DFT results

Calculations on cubic manganese carbide (Mn23C6) [Fm-3m, no. 225] with GGA-PBEsol (remark: doubtful) yield a density of states within about 0.4 eV of the Fermi energy of 1.107 states/eV per atom, a spin polarization near E_F of 7.10 % and a maximum local spin moment of 1.833 μ_B. With HSE12, we obtain for a cadmium atom occupying an indium lattice site (site 1 of 3) in monoclinic Ga3In3P2Sb4 [Cm, no. 8] (on 1 of 9 sublattice sites) a density of states within about 0.4 eV of the Fermi energy of 0.115 states/eV per atom. Calculations on a molybdenum atom occupying a tungsten lattice site (site 4 of 5) in trigonal C2N5V2W5 [P3m1, no. 156] (6.67% Mo-doped) with HSE06 hybrid DFT yield a density of states within about 0.4 eV of the Fermi energy of 0.258 states/eV per atom. With HSE06 hybrid DFT, we obtain for a neutral gallium vacancy in tetragonal Ga2Al intermetallic [P4/mmm, no. 123] (54-atom simulation cell) a density of states within about 0.4 eV of the Fermi energy of 0.345 states/eV per atom. Calculations on Ge substituting for Si in LaRu2Si2N [I4/mmm] (10% Ge) with r2SCAN+SOC yield a density of states within about 0.4 eV of the Fermi energy of 0.335 states/eV per atom. Calculations on a neutral rhodium vacancy (site 4 of 4) in tetragonal Sc2TaRh9 intermetallic [P4/mmm, no. 123] (48-atom simulation cell) with BEEF-vdW yield a density of states within about 0.4 eV of the Fermi energy of 0.937 states/eV per atom. Calculations on tetragonal nickel chromium telluride (NiCr2Te4) [I4_1/amd, no. 141] with GGA-PBEsol yield a density of states within about 0.4 eV of the Fermi energy of 0.590 states/eV per atom, a spin polarization near E_F of 20.77 % and a maximum local spin moment of 2.841 μ_B. With GGA-PBEsol, we obtain for a strontium atom occupying a potassium lattice site in tetragonal Cl2F2KTi [P4/mmm, no. 123] (on 1 of 4 sublattice sites) a density of states within about 0.4 eV of the Fermi energy of 0.378 states/eV per atom, a spin polarization near E_F of 98.21 %, a total spin moment m_s of the cell of 5 μ_B and a maximum local spin moment of 0.913 μ_B.